Calculations on a single Cl-for-O substitution in a low-density model of amorphous InGaZnO4 at 5.24 g/cm³ (at an O site originally bonded to Zn at 1.99 Å, Zn at 2.00 Å, In at 2.05 Å, In at 2.16 Å) with HISS (remark: a learned potential made the glass; not checked against measurements; one site in one model; includes a lasting rearrangement of the glass) yield a Fermi level, counted upwards from the conduction band minimum, at which the ion takes two electrons and parts into a neutral O vacancy and a distant ion (charge +1) of -0.06 eV.